First-principles data

Within HSE06, potassium superoxide (KO2) (Immm, No. 71) is found to have a calculated band gap of 1.85 eV.
SrZn3Te4 (I-42m) was studied in r2SCAN, where its calculated band gap equals 1.41 eV.
Ba2CuTaNb2O10 (P4/mmm, No. 123) was studied in HSE06, where its calculated band gap equals 1.97 eV.
Cs2PtTe2S (P21/m) was studied in HSE06, where its calculated band gap equals 1.44 eV.
BaPbS2 (barium lead sulfide) (Amm2, No. 38) was studied in HSE06, where its calculated band gap equals 2.70 eV.
NaSiSe2 (P2/m, No. 10) was studied in r2SCAN+rVV10, where its calculated band gap equals 1.32 eV.
PbS (C2/m) was studied in r2SCAN+rVV10, where its calculated band gap equals 1.14 eV. When PbS (Fm-3m) is measured, the band gap is 0.4 eV (298 K).
Within DD-r2SCANH with spin-orbit coupling, ordered Hf0.5Ti0.5O2 (I4_1/amd, No. 141) is found to have a calculated band gap of 6.10 eV. When Hf0.5Ti0.5O2 (orthorhombic, Pbcn) is measured, the optical gap is 3.42 eV (film, as deposited, indirect allowed transition, XPS Hf:Ti 0.48:0.52, optical absorption).
Within HSE06, Tl2Ba2Cu3F12 (Pn-3) is found to have a calculated band gap of 4.22 eV.
Within HSE06, K3Mg2SbO6 (C2/m, No. 12) is found to have a calculated band gap of 5.10 eV.
Within HSE06, IrSiP (Pmn2_1, No. 31) is found to have a calculated band gap of 0.44 eV.
Hf4Fe4Ge7 (hafnium iron germanide) (I4/mmm, No. 139) was studied in r2SCAN, where its calculated band gap equals 0.00 eV.